Calculated properties

Pt3Te2 (platinum telluride) (R32, no. 155) by DFT-r2SCAN -> bulk modulus B_0 118 GPa
CrWO4 (chromium tungsten oxide) (Cmmm, no. 65) by DFT-HSE06 -> largest unsigned sphere-projected magnetic moment among chromium sites 2.50 Bohr magnetons, largest unsigned sphere-projected magnetic moment among tungsten sites 0.46 Bohr magnetons
SrCaLa2Se4 (strontium calcium lanthanum selenide) (P2/m, no. 10) by r2SCAN+rVV10 -> spectral width of the indefinite-permittivity range 0.00 eV, absorptive part ε_2 of the interband dielectric function averaged from 800 to 2500 nm 3.1
Nb2Si (niobium silicide) (I4/mcm, no. 140) by DFT-r2SCAN -> absorptive part ε_2 of the interband dielectric function averaged from 800 to 2500 nm 38
BaCa2Ag2In2 intermetallic (R-3m, no. 166) by DFT-r2SCAN -> Ba 5d PDOS at E_F (states/eV/Ba atom) 0.65, Ca 3d PDOS at E_F (states/eV/Ca atom) 0.56, Ag 4d PDOS at E_F (states/eV/Ag atom) 0.084, In 5s PDOS at E_F (states/eV/In atom) 0.024, In 5p PDOS at E_F (states/eV/In atom) 2.00
Hf3Ru2Cu intermetallic (P4/mmm, no. 123) by DFT-r2SCAN (remark: metallic, and in good metals electrons carry most of the heat) -> K/μ 2.12, compressional wave velocity 4.71 km s⁻¹, transverse wave speed c_T 2.54 km s⁻¹, Debye-averaged speed of sound 2.83 km s⁻¹, Debye temperature 329 K, minimum lattice thermal conductivity κ_min 0.83 W/m·K
Ga2SeO6 (P42/mnm, no. 136) by r2SCAN shifted to the HSE06 gap -> static index of refraction (electronic only) 2.00, ε_∞ 4.00, refractive index at 589 nm 2.05, double refraction at long wavelengths 0.068, 589 nm birefringence 0.055, photon energy at which the direct absorption coefficient reaches 1 μm⁻¹ 3.12 eV
Cs3BaMg2Br9 (P-3m1) by r2SCAN+rVV10 -> ab-plane effective electron mass 0.34 m0, effective mass of electrons along the crystallographic c axis 0.41 m0
Hf4SnC2Te (P-6m2, no. 187) by DFT-r2SCAN -> main component V_zz of the EFG tensor at Sn -29.2 ×10²¹ V/m², EFG asymmetry (Sn) 0.00, main component V_zz of the EFG tensor at C 0.10 ×10²¹ V/m², EFG asymmetry (C) 0.00, main component V_zz of the EFG tensor at Te 16.4 ×10²¹ V/m², EFG asymmetry (Te) 0.00
Sr3Fe2HfO9 (strontium iron hafnium oxide) (P-3m1, no. 164) by DFT-HSE06 -> calculated band-gap energy 0.00 eV
RbPbNpCl6 (rubidium lead neptunium chloride) (P-31c, no. 163) by r2SCAN+rVV10 -> magnetization 0.15 T
AgBi2CuO2Se2 (P-4m2, no. 115) by r2SCAN shifted to the HSE06 gap + spin-orbit coupling -> refractive index at 589 nm (E ⊥ c) 3.88, refractive index n in the crystallographic c direction at λ = 589 nm 4.21